Relaxed structures from a DFT study of the reaction Al(C2H5)3* → Al(C2H5)2* + C2H5* on Al/Co-terminated CoAl(110) precovered with 2.2 CH2CHCH2 per nm²

They can include metastable forms and reference structures, such as a clean host or a free molecule. Learned potentials proposed many of the starting structures, and made any amorphous part.

A slab (Al32C6Co32H10), relaxed in rev-vdW-DF2 with the first 32 atoms held:
80
Lattice="9.8332 0 0 -3.2777 9.2708 0 0 0 25" pbc="T T F"
Al 0 0 6
Co 2.458 0 6
Al 4.917 0 6
Co 7.375 0 6
Co -0.819 2.318 6
Al 1.639 2.318 6
Co 4.097 2.318 6
Al 6.555 2.318 6
Al -1.639 4.635 6
Co 0.819 4.635 6
Al 3.278 4.635 6
Co 5.736 4.635 6
Co -2.458 6.953 6
Al 0 6.953 6
Co 2.458 6.953 6
Al 4.917 6.953 6
Co 0.819 1.159 8.007
Al 3.278 1.159 8.007
Co 5.736 1.159 8.007
Al 8.194 1.159 8.007
Al 0 3.477 8.007
Co 2.458 3.477 8.007
Al 4.917 3.477 8.007
Co 7.375 3.477 8.007
Co -0.819 5.794 8.007
Al 1.639 5.794 8.007
Co 4.097 5.794 8.007
Al 6.555 5.794 8.007
Al -1.639 8.112 8.007
Co 0.819 8.112 8.007
Al 3.278 8.112 8.007
Co 5.736 8.112 8.007
Al 4.91 0.006 10.04
Al 9.828 0.008 10.035
Co -0.819 2.318 9.989
Al 1.637 2.321 10.002
Co 4.097 2.318 9.993
Al 6.557 2.314 10.002
Al -1.634 4.627 10.035
Co 0.804 4.644 9.99
Al 3.284 4.63 10.04
Co 5.721 4.638 10.002
Al 4.919 6.946 10.043
Co -2.458 6.953 9.979
Al -0.003 6.96 10.043
Co 2.458 6.953 10.006
Co -0.805 9.268 10.002
Co 4.113 9.262 9.99
Co 0.847 1.203 11.939
Co 5.769 1.196 11.938
Co 2.425 3.439 11.938
Co 7.347 3.433 11.939
Al 1.669 5.754 11.996
Al 6.623 5.751 12.01
Al -1.706 8.155 12.01
Al 3.247 8.152 11.996
Al 3.295 1.151 12.125
Al 8.221 1.151 12.119
Al -0.026 3.484 12.119
Al 4.9 3.484 12.125
Co -0.803 5.847 12.063
Co 4.104 5.822 12.119
Co 0.813 8.084 12.118
Co 5.72 8.059 12.063
C -0.668 6.26 14.044
C 4.32 6.89 13.99
C 0.595 7.012 13.989
C 5.581 7.645 14.044
C 4.25 5.463 14.127
C 0.67 8.439 14.126
H 1.488 6.438 14.29
H 3.426 7.461 14.292
H 3.336 5.028 14.541
H 5.153 4.96 14.497
H -1.487 6.863 14.466
H 6.402 7.045 14.467
H -0.231 8.944 14.498
H 1.586 8.87 14.54
H -0.607 5.305 14.579
H 5.516 8.601 14.578
